First-principles data

rev-vdW-DF2 run on Cd4YPO4 (P4/mmm), +0.8% equibiaxial strain in (001) (remark: doubtful: the k-mesh, or the interpolation on it, may be too coarse) finished: electronic DOS g(E_F) = 0.011 states/eV per atom
r2SCAN+rVV10 run on Sn2Sb2O5 (P-3m1), lattice parameters set to Ge2Sb2O5 values finished: electronic DOS g(E_F) = 0.120 states/eV per atom
DFT (LDA) run on gallium arsenide (GaAs) (I4mm), at 1.5 gigapascals finished: electronic DOS g(E_F) = 0.402 states/eV per atom, Fermi velocity averaged over the Fermi surface = 8.745 10⁵ m/s
r2SCAN+rVV10+SOC run on PtPdGeSi (Pm) finished: electronic DOS g(E_F) = 0.250 states/eV per atom
DFT (LDA) run on ordered Sn0.5Ge0.5Te (Pmn21), at 1 gigapascals finished: electronic DOS g(E_F) = 0.058 states/eV per atom
revPBE+D3(BJ) run on Al2PBi (R-3m), lattice parameters set to Al2PSb values finished: electronic DOS g(E_F) = 0.368 states/eV per atom, Fermi velocity averaged over the Fermi surface = 10.39 10⁵ m/s
DFT-PBE run on Te (Pm-3m), -3.6% biaxial strain in the (001) plane, other dimensions held (remark: doubtful) finished: electronic DOS g(E_F) = 0.533 states/eV per atom, total energy per atom referenced to zero strain = 41.73 meV/atom
DFT-PBEsol run on PtLaMg6 (Amm2), at 1.5 gigapascals (remark: doubtful) finished: electronic DOS g(E_F) = 0.644 states/eV per atom